According to r2SCAN+rVV10, Sr2Au2Bi (Immm) has an intraband plasma frequency of 4.50 eV, a root-mean-square Fermi velocity of 7.61 ×10⁵ m/s, a product of resistivity and mean free path of 20.3 ×10⁻¹⁶ Ω m², a smallest intraband plasma frequency of 2.95 eV, a maximum plasma energy ħω_p of 5.71 eV and a resistivity–mean free path product along the best axis of 14.6 ×10⁻¹⁶ Ω m².

At the r2SCAN meta-GGA level, SrAu9In2 (R-3m) shows an intraband plasma frequency of 4.44 eV, a root-mean-square Fermi velocity of 6.73 ×10⁵ m/s, a product of resistivity and mean free path of 18.4 ×10⁻¹⁶ Ω m², a smallest intraband plasma frequency of 4.14 eV, a maximum plasma energy ħω_p of 5.01 eV and a resistivity–mean free path product along the best axis of 15.5 ×10⁻¹⁶ Ω m².